Computed values

When interstitial O (1.4 Å outside the electrode's outer plane; nearest its centre are O at 0.0 Å, W at 2.1 Å and W at 2.2 Å) in a stack of W(110)/a-HfO₂/W(110) stack with 6.2 extra O atoms per nm² is calculated with PBEsol on r2SCAN geometries (remark: atoms' shifts narrowly missed their lab check; one small model of the interface; the stack has a lower, rebuilt form), the W 4f ΔBE due to the defect (initial state, single atom, r = 2.1 Å from the defect centre) is 0.35 eV, the W 4f ΔBE due to the defect (initial state, single atom, r = 2.2 Å from the defect centre) is 0.34 eV, the W 4f ΔBE due to the defect (initial state, single atom, r = 2.3 Å from the defect centre) is 0.38 eV, the mean initial-state Hf 4f core-electron binding energy shift (ΔCEBE) induced by the defect on 2 atoms lying 2.4 Å from its centre is 0.15 eV, the defect-induced O 1s XPS binding energy shift in the initial-state approximation, averaged over the 2 atoms forming the lower-valued of 2 sets located 2.6 Å from the center of the defect is -0.05 eV and the defect-induced O 1s core-level binding energy shift (initial-state approximation, mean of 2 atoms at 2.6 Å from the defect centre, higher-valued of 2 groups there) is 0.01 eV.